Calculated properties

crystal & space group & theory & result & measured \\
\hline
triclinic K$_{3}$Ge(OH)S$_{3}$·H$_{2}$O & P$\bar{1}$ & HSE06 hybrid DFT & calculated smallest direct band-gap energy E$_{g}$,dir 4.37 eV; calculated E$_{gap}$ with SO coupling 4.28 eV & band gap 3.7 eV (triclinic) \\
rhombohedral AgPd$_{4}$O$_{8}$ & R$\bar{3}$m & r2SCAN meta-GGA & unscreened plasma frequency 1.73 eV; RMS Fermi velocity 3.02 ×10⁵ m/s; resistivity–mean free path product (ρλ) 54.8 ×10⁻¹⁶ Ω m²; smallest intraband plasma frequency 1.30 eV; largest principal plasma frequency 1.91 eV; resistivity–mean free path product along the best axis 47.0 ×10⁻¹⁶ Ω m² & - \\
BaCeCl5 & C2/c & r2SCAN+U shifted to the HSE06 gap & n at 589 nm along the indicatrix axis 41° from the crystallographic c axis 1.74; refractive index along the b axis at 589 nm 1.78; principal refractive index at 589 nm (45° from a) 1.78 & - \\
triclinic Ag$_{2}$Cu(NO$_{3}$)$_{4}$ & P$\bar{1}$ & r2SCAN meta-GGA & 4d orbital population per Ag atom (occupied states) 9.9; band center ε_4d − E$_{VBM}$ of occupied Ag states -1.33 eV; 3d orbital population per Cu atom (occupied states) 9.3; band center ε_3d − E$_{VBM}$ of occupied Cu states -2.35 eV; 2p orbital population per N atom (occupied states) 1.8; band center ε_2p − E$_{VBM}$ of occupied N states -8.72 eV & - \\